## ordered Sn₀.₇₅Si₀.₂₅O₂ (R3̄), (0001) in-plane biaxial strain of +2.4%
GGA-PBEsol results
strain energy per atom: 17.30 meV per atom
average in-plane stress (tensile positive): 11.24 GPa

## carbon, two-dimensional (2D) nanosheet, uniaxial strain of +4.8% in the sheet plane, transverse to the shortest primitive vector, no Poisson relaxation
GGA-PBE results
strain energy per atom: 58.41 meV per atom
uniaxial stress (tension positive): 14.93 N/m

## In₃GaAl₂Sb₆ (Cm), uniaxial strain ∥ [100]: +1.2%
SevenNet-l3i5+D3(BJ) (machine-learned potential) results
strain energy per atom: 0.636 meV per atom
tension-positive uniaxial stress: 0.536 GPa

## Ba2Cd2BiAsF2 (P4mm), -0.5% biaxial strain in the (001) plane
PET-MAD-S 1.6+D3(BJ) (machine-learned potential) results
strain energy per atom: 0.252 meV per atom
average in-plane stress (tensile positive): -0.342 GPa